RuAl in Pm-3m, free-standing 0.78 nm thick (111) film, 9 atomic layers, both faces Al-terminated, with 6.5 H atoms/nm² adsorbed in an ordered layer on the top face, 300 K, current along [1-21] / RPBE on rescaled r²SCAN geometries (remark: not checked against measurements) / width-normalised Sharvin conductance GSh/W: 5.82 G₀/nm / G_ballistic/A: 0.574 ×10¹⁵ S/m² / ballistic conductance per area normalized to the bulk value: 0.431 / conductivity normalised by its bulk value at the same constant τ: 0.252 / ballistic conductance relative to the clean film along the same crystal direction: 1.11
Rh in Fm-3m, no. 225, freestanding 1.14-nm-thick (100)-oriented thin film, at 300 K, for charge transport in the [001] direction in a slab of 6 atomic planes / r2SCAN meta-GGA (remark: not checked against measurements) / width-normalised Sharvin conductance GSh/W: 27.8 G₀/nm / G_ballistic/A: 1.88 ×10¹⁵ S/m² / ballistic conductance per area normalized to the bulk value: 0.793 / conductivity normalised by its bulk value at the same constant τ: 0.617
Cu in Fm-3m, no. 225, freestanding 1.24-nm-thick (111)-oriented thin film, 6 atomic planes, ordered array of 9 F adatoms per nm² on the upper surface, at 300 K, current flow in the [1-21] direction / PBEsol on rescaled r²SCAN geometries (remark: not checked against measurements) / width-normalised Sharvin conductance GSh/W: 15.6 G₀/nm / G_ballistic/A: 0.977 ×10¹⁵ S/m² / ballistic conductance per area normalized to the bulk value: 0.859 / conductivity normalised by its bulk value at the same constant τ: 0.705 / ballistic conductance relative to the clean film along the same crystal direction: 0.859
ZrN in Fm-3m, no. 225, freestanding 0.69-nm-thick (100)-oriented thin film, at 300 K, for charge transport in the [011] direction in a slab of 3 atomic planes / PBEsol on rescaled r²SCAN geometries (remark: not checked against measurements) / width-normalised Sharvin conductance GSh/W: 8.89 G₀/nm / G_ballistic/A: 1.01 ×10¹⁵ S/m² / ballistic conductance per area normalized to the bulk value: 0.882 / conductivity normalised by its bulk value at the same constant τ: 0.784
Mo in Im-3m, no. 229, freestanding 0.63-nm-thick (100)-oriented thin film, 4 atomic planes, ordered array of 10.1 F adatoms per nm² on the upper surface, at 300 K, current flow in the [011] direction / RPBE on rescaled r²SCAN geometries (remark: not checked against measurements) / width-normalised ballistic conductance for a chemical potential shift of -0.2 eV: 8.29 G₀/nm / width-normalised ballistic conductance for a chemical potential shift of -0.1 eV: 7.01 G₀/nm / width-normalised ballistic conductance for a chemical potential shift of +0.1 eV: 6.72 G₀/nm / width-normalised ballistic conductance for a chemical potential shift of +0.2 eV: 7.07 G₀/nm
Ir in Fm-3m, no. 225, freestanding 0.67-nm-thick (111)-oriented thin film, 3 atomic planes, ordered array of 7.8 N adatoms per nm² on the upper surface, at 300 K, current flow in the [1-21] direction / PBEsol on rescaled r²SCAN geometries (remark: not checked against measurements) / width-normalised Sharvin conductance GSh/W: 11.6 G₀/nm / G_ballistic/A: 1.35 ×10¹⁵ S/m² / ballistic conductance per area normalized to the bulk value: 0.668 / conductivity normalised by its bulk value at the same constant τ: 0.433 / ballistic conductance relative to the clean film along the same crystal direction: 0.651
TaAs in I41md, no. 109, freestanding 1.12-nm-thick (112)-oriented thin film, [11-1] transport at 300 K, 10 atomic planes, top and bottom surfaces differ, upper one terminated by Ta / PBEsol + non-self-consistent spin-orbit coupling on rescaled r²SCAN geometries (remark: not checked against measurements; functionals differ widely on its moments) / width-normalised Sharvin conductance GSh/W: 2.76 G₀/nm / G_ballistic/A: 0.191 ×10¹⁵ S/m² / ballistic conductance per area normalized to the bulk value: 8.26 / conductivity normalised by its bulk value at the same constant τ: 4.26
Nb in Im-3m, no. 229, freestanding 0.5-nm-thick (100)-oriented thin film, at 300 K, for charge transport in the [011] direction in a slab of 3 atomic planes / PBEsol on rescaled r²SCAN geometries (remark: not checked against measurements) / width-normalised ballistic conductance for a chemical potential shift of -0.2 eV: 8.87 G₀/nm / width-normalised ballistic conductance for a chemical potential shift of -0.1 eV: 8.55 G₀/nm / width-normalised ballistic conductance for a chemical potential shift of +0.1 eV: 5.87 G₀/nm / width-normalised ballistic conductance for a chemical potential shift of +0.2 eV: 4.76 G₀/nm
MoP in P-6m2, no. 187, freestanding 1.12-nm-thick (10-10)-oriented thin film, [1-210] transport at 300 K, asymmetrically terminated film of 8 atomic planes, P-terminated top side decorated with ordered N adatoms at an areal density of 9.7 nm⁻² / PBEsol + non-self-consistent spin-orbit coupling on rescaled r²SCAN geometries (remark: not checked against measurements) / width-normalised ballistic conductance for a chemical potential shift of -0.2 eV: 9.81 G₀/nm / width-normalised ballistic conductance for a chemical potential shift of -0.1 eV: 9.15 G₀/nm / width-normalised ballistic conductance for a chemical potential shift of +0.1 eV: 8.32 G₀/nm / width-normalised ballistic conductance for a chemical potential shift of +0.2 eV: 8.13 G₀/nm
CoAl in Pm-3m, no. 221, freestanding 1.2-nm-thick (110)-oriented thin film, at 300 K, for charge transport in the [1-10] direction in a slab of 6 atomic planes / RPBE on rescaled PBEsol geometries (remark: not checked against measurements) / width-normalised Sharvin conductance GSh/W: 6.46 G₀/nm / G_ballistic/A: 0.411 ×10¹⁵ S/m² / ballistic conductance per area normalized to the bulk value: 0.981 / conductivity normalised by its bulk value at the same constant τ: 0.841
CuAl2 in I4/mcm, free-standing 1.84 nm thick (110) film, 17 atomic layers, both faces Al-terminated and cut 1.35 Å above the next Al layer, with 4.9 O atoms/nm² adsorbed in an ordered layer on the top face, 300 K, current along [1-1-1] / PBEsol on rescaled r²SCAN geometries (remark: not checked against measurements) / width-normalised ballistic conductance for a chemical potential shift of -0.2 eV: 14.2 G₀/nm / width-normalised ballistic conductance for a chemical potential shift of -0.1 eV: 13.9 G₀/nm / width-normalised ballistic conductance for a chemical potential shift of +0.1 eV: 14.2 G₀/nm / width-normalised ballistic conductance for a chemical potential shift of +0.2 eV: 14.2 G₀/nm
Co in Fm-3m, free-standing 2.2 nm thick (111) film, 11 atomic layers, 300 K, current along [10-1] / DFT (PBEsol) (remark: not checked against measurements) / width-normalised ballistic conductance for a chemical potential shift of -0.2 eV: 33.8 G₀/nm / width-normalised ballistic conductance for a chemical potential shift of -0.1 eV: 35.5 G₀/nm / width-normalised ballistic conductance for a chemical potential shift of +0.1 eV: 37.9 G₀/nm / width-normalised ballistic conductance for a chemical potential shift of +0.2 eV: 40.2 G₀/nm
NiSi2 in Fm-3m, no. 225, freestanding 0.76-nm-thick (110)-oriented thin film, at 300 K, for charge transport in the [001] direction in a slab of 4 atomic planes / r2SCAN meta-GGA (remark: not checked against measurements) / width-normalised Sharvin conductance GSh/W: 4.84 G₀/nm / G_ballistic/A: 0.492 ×10¹⁵ S/m² / ballistic conductance per area normalized to the bulk value: 0.942 / conductivity normalised by its bulk value at the same constant τ: 0.880
MoSi2 in I4/mmm, free-standing 2.96 nm thick (101) film, 30 atomic layers, both faces Si-terminated and cut 0.99 Å above the next Mo layer, 300 K, current along [1-1-1] / r2SCAN meta-GGA (remark: not checked against measurements) / width-normalised ballistic conductance for a chemical potential shift of -0.2 eV: 7.63 G₀/nm / width-normalised ballistic conductance for a chemical potential shift of -0.1 eV: 7.84 G₀/nm / width-normalised ballistic conductance for a chemical potential shift of +0.1 eV: 7.82 G₀/nm / width-normalised ballistic conductance for a chemical potential shift of +0.2 eV: 6.87 G₀/nm
CoSi2 in Fm-3m, no. 225, freestanding 3.1-nm-thick (100)-oriented thin film, 23 atomic planes, both outermost planes Si, [011] transport at 300 K / PBEsol on rescaled r²SCAN geometries (remark: not checked against measurements) / width-normalised ballistic conductance for a chemical potential shift of -0.2 eV: 35.2 G₀/nm / width-normalised ballistic conductance for a chemical potential shift of -0.1 eV: 33.0 G₀/nm / width-normalised ballistic conductance for a chemical potential shift of +0.1 eV: 30.0 G₀/nm / width-normalised ballistic conductance for a chemical potential shift of +0.2 eV: 27.3 G₀/nm
CoSi in P213, no. 198, freestanding 1.24-nm-thick (110)-oriented thin film, 24 atomic planes, top and bottom surfaces Si-terminated, each truncated 0.58 Å outside the adjacent Co/Si plane, at 300 K with current in the [1-10] direction / r2SCAN meta-GGA (remark: not checked against measurements; magnetic here, unlike the bulk, perhaps spuriously; functionals differ widely on its moments) / width-normalised ballistic conductance for a chemical potential shift of -0.2 eV: 3.72 G₀/nm / width-normalised ballistic conductance for a chemical potential shift of -0.1 eV: 2.75 G₀/nm / width-normalised ballistic conductance for a chemical potential shift of +0.1 eV: 2.21 G₀/nm / width-normalised ballistic conductance for a chemical potential shift of +0.2 eV: 3.04 G₀/nm
Ag in Fm-3m, no. 225, freestanding 0.73-nm-thick (110)-oriented thin film, at 300 K, for charge transport in the [1-10] direction in a slab of 5 atomic planes / PBEsol on rescaled r²SCAN geometries (remark: not checked against measurements) / width-normalised ballistic conductance for a chemical potential shift of -0.2 eV: 8.78 G₀/nm / width-normalised ballistic conductance for a chemical potential shift of -0.1 eV: 8.93 G₀/nm / width-normalised ballistic conductance for a chemical potential shift of +0.1 eV: 9.14 G₀/nm / width-normalised ballistic conductance for a chemical potential shift of +0.2 eV: 9.08 G₀/nm
Al in Fm-3m, no. 225, freestanding 1.83-nm-thick (110)-oriented thin film, at 300 K, for charge transport in the [1-10] direction in a slab of 13 atomic planes / r2SCAN meta-GGA (remark: not checked against measurements) / width-normalised ballistic conductance for a chemical potential shift of -0.2 eV: 28.7 G₀/nm / width-normalised ballistic conductance for a chemical potential shift of -0.1 eV: 30.4 G₀/nm / width-normalised ballistic conductance for a chemical potential shift of +0.1 eV: 31.8 G₀/nm / width-normalised ballistic conductance for a chemical potential shift of +0.2 eV: 32.1 G₀/nm
Ta in Im-3m, free-standing 1.17 nm thick (110) film, 5 atomic layers, 300 K, current along [1-1-1] / RPBE on rescaled r²SCAN geometries (remark: not checked against measurements) / width-normalised ballistic conductance for a chemical potential shift of -0.2 eV: 22.5 G₀/nm / width-normalised ballistic conductance for a chemical potential shift of -0.1 eV: 20.3 G₀/nm / width-normalised ballistic conductance for a chemical potential shift of +0.1 eV: 18.9 G₀/nm / width-normalised ballistic conductance for a chemical potential shift of +0.2 eV: 19.2 G₀/nm
Os in P63/mmc, free-standing 1.51 nm thick (0001) film, 7 atomic layers, 300 K, current along [1-100] / r2SCAN meta-GGA (remark: not checked against measurements) / width-normalised Sharvin conductance GSh/W: 26.5 G₀/nm / G_ballistic/A: 1.36 ×10¹⁵ S/m² / ballistic conductance per area normalized to the bulk value: 1.21 / conductivity normalised by its bulk value at the same constant τ: 1.02
VSi2 in P6222, no. 180, freestanding 0.42-nm-thick (0001)-oriented thin film, at 300 K, for charge transport in the [10-10] direction in a slab of 2 atomic planes / RPBE on rescaled r²SCAN geometries (remark: not checked against measurements) / width-normalised Sharvin conductance GSh/W: 1.69 G₀/nm / G_ballistic/A: 0.306 ×10¹⁵ S/m² / ballistic conductance per area normalized to the bulk value: 0.747 / conductivity normalised by its bulk value at the same constant τ: 1.45 / fraction of the ballistic conductance carried by the more conductive spin channel: 50 %
IrAl in Pm-3m, no. 221, freestanding 0.64-nm-thick (110)-oriented thin film, 3 atomic planes, ordered array of 7.9 Cl adatoms per nm² on the upper surface, at 300 K, current flow in the [001] direction / PBEsol on rescaled r²SCAN geometries (remark: not checked against measurements; the adsorbed atoms are so close that they probably repel and overlap) / width-normalised Sharvin conductance GSh/W: 7.12 G₀/nm / G_ballistic/A: 0.869 ×10¹⁵ S/m² / ballistic conductance per area normalized to the bulk value: 2.54 / conductivity normalised by its bulk value at the same constant τ: 2.18 / ballistic conductance relative to the clean film along the same crystal direction: 0.804
W in Im-3m, no. 229, freestanding 1.83-nm-thick (111)-oriented thin film, at 300 K, for charge transport in the [10-1] direction in a slab of 20 atomic planes / PBEsol + non-self-consistent spin-orbit coupling on rescaled r²SCAN geometries (remark: not checked against measurements) / width-normalised ballistic conductance for a chemical potential shift of -0.2 eV: 9.78 G₀/nm / width-normalised ballistic conductance for a chemical potential shift of -0.1 eV: 9.85 G₀/nm / width-normalised ballistic conductance for a chemical potential shift of +0.1 eV: 7.22 G₀/nm / width-normalised ballistic conductance for a chemical potential shift of +0.2 eV: 6.90 G₀/nm
Al3Sc in Pm-3m, no. 221, freestanding 0.61-nm-thick (100)-oriented thin film, 3 atomic layers thick, Al-terminated top and bottom, top side covered with 6 ordered Cl adatoms per nm², current in the [010] direction at 300 K / RPBE on rescaled r²SCAN geometries (remark: not checked against measurements) / width-normalised Sharvin conductance GSh/W: 5.24 G₀/nm / G_ballistic/A: 0.654 ×10¹⁵ S/m² / ballistic conductance per area normalized to the bulk value: 1.14 / conductivity normalised by its bulk value at the same constant τ: 0.900 / ballistic conductance relative to the clean film along the same crystal direction: 0.925